DFT results

According to N12, the point defect Au_Ir in A15 Ti3Ir (1 out of 8) has a density of states within about 0.4 eV of the Fermi level of 1.345 states/eV per atom.

At the HSE06 level, the point defect V_Te[0] (next to 3 Co and 2 Nb) in NbCo2Te3 (P2_1/m) (supercell size: 24 atoms) shows a density of states within about 0.4 eV of the Fermi level of 0.133 states/eV per atom, a spin polarisation near the Fermi level of -3.18 %, a net spin moment of the cell of 11.99 μB and a largest spin moment on one atom of 2.057 μB.

According to optPBE-vdW, the point defect Ta_Pd in B2 PdAl (Pm-3m) (1 out of 16) has a density of states within about 0.4 eV of the Fermi level of 0.363 states/eV per atom.

According to LDA, RhCoP (P4/nmm) has a density of states within about 0.4 eV of the Fermi level of 0.868 states/eV per atom.

According to BEEF-vdW, the point defect F_O (next to 2 Sc, 1 V and 1 Zn) in ScZnVO4 (Imma) (1 out of 16) (remark: doubtful: the cells may differ in a second way, such as a distortion that only some of them made, so their differences needn't come from the stated change) has a density of states within about 0.4 eV of the Fermi level of 0.261 states/eV per atom.

At the PBEsol level, the point defect V_P[0] (6-fold site) in monoclinic WP2 (supercell size: 36 atoms) shows a density of states within about 0.4 eV of the Fermi level of 0.396 states/eV per atom.

At the r2SCAN+SOC level, the point defect As_Ge in Ca3PdIn3Ge2 (P31m) (1 out of 6) (remark: doubtful: the k-mesh, or the interpolation on it, may be too coarse) shows a density of states within about 0.4 eV of the Fermi level of 0.255 states/eV per atom.

According to LDA, the point defect Se_S[0] (site 3 of 3) in MoVS3Se (Pmm2) (supercell size: 24 atoms) has a density of states within about 0.4 eV of the Fermi level of 0.544 states/eV per atom.

At the mBEEF level, Au6AgIn2Sb (Cm) shows a density of states within about 0.4 eV of the Fermi level of 0.278 states/eV per atom.

According to r2SCAN+SOC, a neutral Mg interstitial in Mg2Rh2Zn (P4/mbm) (40-atom cell) has a density of states within about 0.4 eV of the Fermi level of 0.360 states/eV per atom.

At the optB88-vdW level, the point defect V_Ga[0] in AgGaTe2 (R3m) (supercell size: 28 atoms) shows a density of states within about 0.4 eV of the Fermi level of 0.354 states/eV per atom.

According to HSE06, the point defect V_Zr[0] (8-fold site) in Ni2Zr3Ge4 (C2/m) (supercell size: 27 atoms) has a density of states within about 0.4 eV of the Fermi level of 0.367 states/eV per atom.

According to SOGGA, the point defect Bi_Se in CoSe (R3m) (1 out of 15) has a density of states within about 0.4 eV of the Fermi level of 0.880 states/eV per atom.

At the PBEsol level, the point defect Cd_Ga in CrPt9Ga2 (P4/mmm) (1 out of 8) shows a density of states within about 0.4 eV of the Fermi level of 0.791 states/eV per atom, a spin polarisation near the Fermi level of 33.85 %, a net spin moment of the cell of 8.335 μB and a largest spin moment on one atom of 2.459 μB.

According to r2SCAN, the point defect Al_Ga (11-fold site) in CaPd4Ga6 (P-6m2) (8.33% Al doping) has a density of states within about 0.4 eV of the Fermi level of 0.328 states/eV per atom.

At the PBEsol level, LiW15 (Cmmm) (middle pair) shows a density of states within about 0.4 eV of the Fermi level of 0.494 states/eV per atom.

According to SOGGA, Cl substituting for F (site 1 of 6) in PdAgF6 (P-1) (1 in 36) (remark: doubtful: the average over energy may be far from the value at the Fermi level itself, and can even change the other way) has a density of states within about 0.4 eV of the Fermi level of 0.567 states/eV per atom.

At the vdW-DF-cx level, Ti substituting for Hf (site 1 of 2) in Hf4TaSe10 (P-1) (1 in 8) shows a density of states within about 0.4 eV of the Fermi level of 0.323 states/eV per atom.

According to PBEsol, the point defect Ge_Rh[0] (site 3 of 3) in Sc6Rh5Ge (Immm) (supercell size: 24 atoms) has a density of states within about 0.4 eV of the Fermi level of 0.554 states/eV per atom.

At the PBEsol level, Ti2Ta2Co (I4/mmm) (remark: doubtful: the average over energy may be far from the value at the Fermi level itself, and can even change the other way) shows a density of states within about 0.4 eV of the Fermi level of 1.144 states/eV per atom.

According to PBEsol, Mn2In3 (P4/m) (remark: not the ground state) has a density of states within about 0.4 eV of the Fermi level of 0.618 states/eV per atom, a spin polarisation near the Fermi level of -28.95 % and a largest spin moment on one atom of 3.223 μB.

According to LDA, an atomically thin sheet of ZrSnS2Se2 (-0.5% in-plane biaxial strain) has a density of states within about 0.4 eV of the Fermi level of 0.185 states/eV per atom.

According to HSE06, ScMn4Al8 (C2/m) has a density of states within about 0.4 eV of the Fermi level of 0.320 states/eV per atom.

At the r2SCAN+SOC level, ZrNbAlC (P-3m1) shows a density of states within about 0.4 eV of the Fermi level of 0.360 states/eV per atom.